Within SevenNet-l3i5 (machine-learned potential), rhombohedral Y4AlN5 (No. 166) is found to have a ΔHf of -1.5 eV/atom.